Calculated properties

[transition-state theory on r2SCAN+rVV10] OH-terminated amorphous TiO2 (4.1 OH nm⁻²), bis(2,4-dimethylpentadienyl)ruthenium adsorbed, 1.46 nm² surface unit cell (remark: not checked against measurements; one patch of a glass that a learned potential made): Arrhenius activation energy of molecular desorption (250 °C) = 1.17 eV, log10 of the prefactor of molecular desorption in s⁻¹ (250 °C) = 17.7, log10 of the rate constant of molecular desorption in s⁻¹ (150 °C) = 3.8, log10 of the rate constant of molecular desorption in s⁻¹ (250 °C) = 6.4, log10 of the rate constant of molecular desorption in s⁻¹ (350 °C) = 8.2, log10 of the rate constant of molecular desorption in s⁻¹ (450 °C) = 9.5
[transition-state theory on r2SCAN+rVV10] amorphous Si3N4 with 4.3×10¹⁴ cm⁻² NH2 and 4.3×10¹⁴ cm⁻² NH, MoO2Cl2 adsorbed on a full inhibitor layer of HCOOH (bound by HCOOH + NH2* → CHO2* + NH3; 4.3 per nm²), 1.16 nm² surface unit cell (remark: not checked against measurements; one patch of a glass that a learned potential made; the slab has a lower form; with estimated vibrations): Arrhenius activation energy of molecular desorption (400 °C) = 0.84 eV, log10 of the prefactor of molecular desorption in s⁻¹ (400 °C) = 17.3, log10 of the rate constant of molecular desorption in s⁻¹ (250 °C) = 9.2, log10 of the rate constant of molecular desorption in s⁻¹ (400 °C) = 11.0, log10 of the rate constant of molecular desorption in s⁻¹ (550 °C) = 12.1
[transition-state theory on rev-vdW-DF2//r2SCAN+rVV10] bare tungsten(110), tetrakis(ethylmethylamido)hafnium adsorbed on a full inhibitor layer of (dimethylamino)trimethylsilane (bound by SiMe3(NMe2) → SiC5H14N* + ½ H2; 2.0 per nm²), less one molecule per cell,, 1.48 nm² surface unit cell (remark: not checked against measurements; with estimated vibrations): Arrhenius activation energy of molecular desorption (250 °C) = 1.75 eV, log10 of the rate constant of molecular desorption in s⁻¹ (150 °C) = 3.3, log10 of the rate constant of molecular desorption in s⁻¹ (250 °C) = 7.3, log10 of the rate constant of molecular desorption in s⁻¹ (350 °C) = 10.0
[transition-state theory on r2SCAN+rVV10] OH-terminated amorphous SiO2 (4.1 OH nm⁻²), Mo(CO)6 adsorbed on a full inhibitor layer of methanesulfonic acid (bound by MeSO3H + OH* → CH3SO3* + H2O; 3.4 per nm²), 1.45 nm² surface unit cell (remark: not checked against measurements; one patch of a glass that a learned potential made; the slab has a lower form; with estimated vibrations): Arrhenius activation energy of molecular desorption (250 °C) = 0.51 eV, log10 of the prefactor of molecular desorption in s⁻¹ (250 °C) = 16.4, log10 of the rate constant of molecular desorption in s⁻¹ (150 °C) = 10.3, log10 of the rate constant of molecular desorption in s⁻¹ (250 °C) = 11.5, log10 of the rate constant of molecular desorption in s⁻¹ (350 °C) = 12.3
[transition-state theory on rev-vdW-DF2//r2SCAN+rVV10] bare Ru(0001), RuO4 adsorbed on a full inhibitor layer of hexanethiol (bound by HexSH → C6H13S* + ½ H2; 5.7 per nm²), 1.57 nm² cell (remark: not checked against measurements; each molecule is taken to wait as the bound ion; the adsorbed precursor is ionized, so this holds only at about one per cell; with estimated vibrations): Arrhenius activation energy of molecular desorption (250 °C) = 0.83 eV, log10 of the rate constant of molecular desorption in s⁻¹ (150 °C) = 5.5, log10 of the rate constant of molecular desorption in s⁻¹ (250 °C) = 7.4, log10 of the rate constant of molecular desorption in s⁻¹ (350 °C) = 8.7
[transition-state theory on r2SCAN+rVV10] OH-terminated amorphous Ta2O5 (4.7 OH nm⁻²), MoCl5 adsorbed on a full inhibitor layer of butylphosphonic acid (bound by BuPO3H2 + OH* → PC4H10O3* + H2O; 4.7 per nm²), 1.27 nm² surface unit cell (remark: not checked against measurements; one patch of a glass that a learned potential made; the slab has a lower form; with estimated vibrations): Arrhenius activation energy of molecular desorption (400 °C) = 0.47 eV, log10 of the prefactor of molecular desorption in s⁻¹ (400 °C) = 16.5, log10 of the rate constant of molecular desorption in s⁻¹ (250 °C) = 12.0, log10 of the rate constant of molecular desorption in s⁻¹ (400 °C) = 13.0
[transition-state theory on optB88-vdW//r2SCAN+rVV10] bare platinum(111), (1-ethyl-1,4-cyclohexadiene)(ethylbenzene)ruthenium adsorbed, 1.07 nm² surface unit cell (remark: not checked against measurements; crowded by its periodic images; its electronic state is in doubt; the adsorbed molecule has a nearly broken bond): Arrhenius activation energy of molecular desorption (250 °C) = 3.00 eV, log10 of the rate constant of molecular desorption in s⁻¹ (150 °C) = -15.3, log10 of the rate constant of molecular desorption in s⁻¹ (250 °C) = -8.5, log10 of the rate constant of molecular desorption in s⁻¹ (350 °C) = -3.9, log10 of the rate constant of molecular desorption in s⁻¹ (450 °C) = -0.5
[transition-state theory on r2SCAN+rVV10] bare TiN(100) surface, MoCl5 adsorbed on a full inhibitor layer of butyltrihydroxysilane (bound by Si(nBu)(OH)3 → SiC4H11O3* + ½ H2; 5.6 per nm²), 1.78 nm² surface unit cell (remark: not checked against measurements; the adsorbed precursor is ionized, so this holds only at about one per cell; with estimated vibrations): Arrhenius activation energy of molecular desorption (400 °C) = 0.80 eV, log10 of the prefactor of molecular desorption in s⁻¹ (400 °C) = 16.8, log10 of the rate constant of molecular desorption in s⁻¹ (250 °C) = 9.1, log10 of the rate constant of molecular desorption in s⁻¹ (400 °C) = 10.8, log10 of the rate constant of molecular desorption in s⁻¹ (550 °C) = 11.9
[transition-state theory on rev-vdW-DF2//r2SCAN+rVV10] bare copper(111), RuO4 adsorbed on a full inhibitor layer of benzotriazole (bound by benzotriazole → C6H4N3* + ½ H2; 4.7 per nm²), less one molecule per cell,, 1.48 nm² surface unit cell (remark: not checked against measurements; it binds more strongly between the inhibitors; the adsorbed precursor is ionized, so this holds only at about one per cell; with estimated vibrations): Arrhenius activation energy of molecular desorption (250 °C) = 0.42 eV, log10 of the rate constant of molecular desorption in s⁻¹ (150 °C) = 10.4, log10 of the rate constant of molecular desorption in s⁻¹ (250 °C) = 11.4, log10 of the rate constant of molecular desorption in s⁻¹ (350 °C) = 12.0
[transition-state theory on r2SCAN+rVV10] OH-terminated amorphous HfO2 (6.7 OH nm⁻²), (cyclopentadienyl)tris(dimethylamido)hafnium adsorbed on a full inhibitor layer of HCOOH (bound by HCOOH + OH* → CHO2* + H2O; 6.7 per nm²), less one molecule per cell,, 1.19 nm² surface unit cell (remark: not checked against measurements; one patch of a glass that a learned potential made; with estimated vibrations): Arrhenius activation energy of molecular desorption (250 °C) = 0.94 eV, log10 of the prefactor of molecular desorption in s⁻¹ (250 °C) = 19.1, log10 of the rate constant of molecular desorption in s⁻¹ (150 °C) = 7.9, log10 of the rate constant of molecular desorption in s⁻¹ (250 °C) = 10.0, log10 of the rate constant of molecular desorption in s⁻¹ (350 °C) = 11.5
[transition-state theory on optB88-vdW//r2SCAN+rVV10] bare molybdenum(110), MoO2Cl2 adsorbed on a full inhibitor layer of butanoic acid (bound by nPrCOOH → C4H7O* + O* + ½ H2; 3.9 per nm²), 1.54 nm² surface unit cell (remark: not checked against measurements; it binds more strongly between the inhibitors; the inhibitors move aside, over an unknown barrier; with estimated vibrations): Arrhenius activation energy of molecular desorption (400 °C) = 1.05 eV, log10 of the rate constant of molecular desorption in s⁻¹ (250 °C) = 8.1, log10 of the rate constant of molecular desorption in s⁻¹ (400 °C) = 10.3, log10 of the rate constant of molecular desorption in s⁻¹ (550 °C) = 11.7
[transition-state theory on r2SCAN+rVV10] amorphous Al2O3 with 7.2 OH per nm², dicarbonyl(methylcyclopentadienyl)(nitrosyl)molybdenum adsorbed on a full inhibitor layer of acetic acid (bound by AcOH + OH* → C2H3O2* + H2O; 5.4 per nm²), 1.11 nm² cell (remark: not checked against measurements; one patch of a glass that a learned potential made; the reference layer relaxed to a lower form; the slab has a lower form; with estimated vibrations): Arrhenius activation energy of molecular desorption (250 °C) = 0.59 eV, log10 of the prefactor of molecular desorption in s⁻¹ (250 °C) = 17.9, log10 of the rate constant of molecular desorption in s⁻¹ (150 °C) = 10.8, log10 of the rate constant of molecular desorption in s⁻¹ (250 °C) = 12.2, log10 of the rate constant of molecular desorption in s⁻¹ (350 °C) = 13.1
[transition-state theory on HSE06-D3(BJ)//r2SCAN+rVV10] hydroxylated monoclinic ZrO2(-111) facet bearing 4.5 bridging OH groups per square nanometer, MoCl5 adsorbed on a full inhibitor layer of acetylacetone (enol) (bound by Hacac + OH* → C5H7O2* + H2O; 3.0 per nm²), 1.33 nm² surface unit cell (remark: not checked against measurements; the adsorbed precursor is ionized, so this holds only at about one per cell; with estimated vibrations): Arrhenius activation energy of molecular desorption (400 °C) = 0.54 eV, log10 of the rate constant of molecular desorption in s⁻¹ (250 °C) = 11.3, log10 of the rate constant of molecular desorption in s⁻¹ (400 °C) = 12.5, log10 of the rate constant of molecular desorption in s⁻¹ (550 °C) = 13.2